LiBSTe [Pmm2], neutral V$_{B}$ center, 32-atom cell / DFT (PBEsol) / electronic density of states near the Fermi level (within about 0.4 eV) 0.140 states/eV per atom